Calculated properties

At the r²SCAN level, monoclinic CdIn2Te2Se2 (C2) (remark: doubtful) shows a mean electronic dielectric constant ε∞ of 7.453 and a zero-frequency electronic refractive index (directional average) of 2.730.